compound, system, theory, remark, "molecular adsorption energy, E(surface + molecule) − E(surface) − E(molecule) [eV]"
molybdenum (110) surface with an ordered (2×1) oxygen adlayer in three-fold hollows at half-monolayer coverage, "HfCl4 adsorbed, 1.12 nm² periodic slab model", r2SCAN+rVV10, not checked against measurements, -2.45
amorphous SiO2 with 4.1 OH/nm², "tricarbonyl(trimethylenemethane)ruthenium adsorbed on a full inhibitor layer of 1,3-dimethylimidazol-2-ylidene (bound by IMe + H* → C5H9N2*; 0.7 per nm²), 1.45 nm² periodic slab model", ωB97M-V//r2SCAN+rVV10, not checked against measurements; one patch of a glass that a learned potential made; the slab has a lower form, -0.75
clean W(110) surface, "methoxo(methyl)bis(methylcyclopentadienyl)hafnium adsorbed on a full inhibitor layer of acetylacetone (enol) (bound by Hacac → C5H7O2* + ½ H2; 2.7 per nm²), 1.48 nm² periodic slab model", rev-vdW-DF2//r2SCAN+rVV10, not checked against measurements, -0.68
clean Cu(111) surface, "HfCl4 adsorbed on a full inhibitor layer of butylphosphonic acid (bound by BuPO3H2 → PC4H10O3* + ½ H2; 5.4 per nm²), less one molecule per cell,, 1.48 nm² periodic slab model", optB88-vdW//r2SCAN+rVV10, "not checked against measurements; the adsorbed precursor has a lower state, perhaps behind a barrier; the reference layer relaxed to a lower form", -0.41
amorphous Si3N4 with 4.3 NH2 and 4.3 NH per 100 Å² of surface, "methanethiol adsorbed, 1.16 nm² periodic slab model", rev-vdW-DF2//r2SCAN+rVV10, not checked against measurements; one patch of a glass that a learned potential made; the slab has a lower form, -0.58
bare (100) face of TiN, "HfI4 adsorbed, 1.16 nm² periodic slab model", optB88-vdW//r2SCAN+rVV10, not checked against measurements, -3.59
bare Ru(0001), "(ethylcyclopentadienyl)(pyrrolyl)ruthenium adsorbed on a full inhibitor layer of butanethiol (bound by BuSH → C4H9S* + ½ H2; 5.7 per nm²), less one molecule per cell,, 1.57 nm² cell", optB88-vdW//r2SCAN+rVV10, not checked against measurements, -0.88
amorphous Al2O3 with 7.2 OH/nm², "methylsilane adsorbed, 1.11 nm² periodic slab model", ωB97M-V//r2SCAN+rVV10, not checked against measurements; includes a surface proton's move; one patch of a glass that a learned potential made; the slab has a lower form, -0.61
Si(100)-(2×1):H with one H per dimer atom, "B2H6 adsorbed, 1.18 nm² periodic slab model", HSE06-D3(BJ)//r2SCAN+rVV10, not checked against measurements, -0.26
(001)-oriented monoclinic HfO2 with an aminated surface of 3.8 NH2 bridges and 3.8 OH bridges per nm², "butanethiol adsorbed, 1.06 nm² periodic slab model", rev-vdW-DF2//r2SCAN+rVV10, not checked against measurements; the slab has a lower form, -0.69
amorphous Ta2O5 with 4.7 OH per nm², "HfCl4 adsorbed on a full inhibitor layer of acetic acid (bound by AcOH + OH* → C2H3O2* + H2O; 3.9 per nm²), less one molecule per cell,, 1.27 nm² cell", HSE06-D3(BJ)//r2SCAN+rVV10, not checked against measurements; one patch of a glass that a learned potential made; the slab has a lower form, -2.15
clean Pt(111) surface, "tricarbonyl(trimethylenemethane)ruthenium adsorbed on a full inhibitor layer of trimethoxy(propyl)silane (bound by Si(nPr)(OMe)3 → SiC6H15O3* + ½ H2; 1.8 per nm²), less one molecule per cell,, 1.67 nm² periodic slab model", rev-vdW-DF2//r2SCAN+rVV10, not checked against measurements, -3.14